Ta₂SnO₆(001) (space group C2/c, monoclinic), O-terminated, with O and O beneath, from the bulk band edges by HSE06 hybrid DFT => electron affinity 3.92 eV
InSe₂ (space group C2/m, monoclinic) by r2SCAN+rVV10 => energy above hull 49 meV/atom, cohesive energy 3.20 eV/atom, density 5.78 g/cm³
CuPt₂Mn(111) (space group P4/mmm, tetragonal), CuPt2Mn-terminated, with CuPt2Mn beneath by r2SCAN meta-GGA => moment within spheres of topmost atoms (Mn) 4.19 μB
GeSb₂Te₄ (space group R3m, rhombohedral), Sbᵢ center, at the defect's most favorable μ limit by r2SCAN+rVV10 with HSE06 band edges (remark: further charges may be stable) => formation energy with Fermi level at valence band top (charge +3) 1.03 eV, formation energy with Fermi level at valence band top (charge +2) 1.28 eV, formation energy with Fermi level at valence band top (charge +1) 1.54 eV, formation energy with Fermi level at valence band top (charge 0) 1.94 eV
tetragonal SrSnO3 (space group I4/mcm), Li on Sr's site by r2SCAN with HSE06 band edges => transition level above valence band (0/-1) 0.99 eV, transition level below conduction band (0/-1) 2.49 eV
AlN, Be_Al-Be_Al associate by HSE06 hybrid DFT => binding energy (positive if they attract) (Be_Al(-1) + Be_Al(0) → Be_Al–Be_Al(-1)) 0.28 eV, binding energy (positive if they attract) (Be_Al(-1) + Be_Al(-1) → Be_Al–Be_Al(-2)) -0.60 eV
Zn₂MgN₂ (space group P-3m1, trigonal), Fe_Mg center, in equilibrium with the competing phases the host would decompose into by r2SCAN with HSE06 band edges (remark: further charges may be stable) => formation energy with Fermi level in mid gap 0.98 eV
(Gd₀.₂₅La₀.₇₅)₂Sn₂O₇ (space group Fd-3m, cubic), random substitutional alloy by r2SCAN meta-GGA => formation energy -2.81 eV/atom
NdMnGeH (space group P4/nmm), (100) surface, ending in NdMnGeH over NdMnGeH by r2SCAN meta-GGA (remark: 4f moments left out) => moment within spheres of topmost atoms (Mn) 3.93 μB
LiSr₂CN₂Br₃ (space group Fd-3m, cubic), v_N center by r2SCAN with HSE06 band edges => unpaired electrons (charge +1) 0.00, unpaired electrons (charge 0) 1, unpaired electrons (charge -2) 1
CuPt2S4 (space group P2/m), As on S's site, site 2n at 0.24 0.5 0.78, in the growth that favours it most by r2SCAN with HSE06 band edges => formation energy with Fermi level in mid gap 1.11 eV
Ru0.75Cr0.25Si (space group P213), random alloy by r2SCAN meta-GGA => mean sizes of spin moments in atomic spheres (Ru) 0.05 μB, mean sizes of spin moments in atomic spheres (Cr) 2.00 μB